r2SCAN on HSE06 geometries run on cubic diamond (C), substitutional Sc dopant, charge 0, spin 1/2, about Cs symmetry, nucleus: C with 4 C at 1.51 to 1.55 Å, 2.2 Å from the atom with the most spin, mean of 2 alike (remark: in a test radical the isotropic part was over 25% off the all-electron value) finished: carbon-13 contact hyperfine coupling = 12.2 MHz, axial component b of the carbon-13 hyperfine tensor (A∥ = a + 2b) = 2.24 MHz
DD-PBE0 on HSE06 geometries run on 4H-SiC in P63mc, Pt on Si's site, 4H polytype, charge -1, spin 3/2, on the hexagonal site of Si, about C3v symmetry, nucleus: C with 3 Si at 1.84 Å and 1 Pt at 2.07 Å, 2.07 Å from the atom with the most spin, mean of 3 alike finished: carbon-13 contact hyperfine coupling = 7.36 MHz, axial component b of the carbon-13 hyperfine tensor (A∥ = a + 2b) = 6.39 MHz, spin density integrated over the atom's Voronoi cell = 0.278 electrons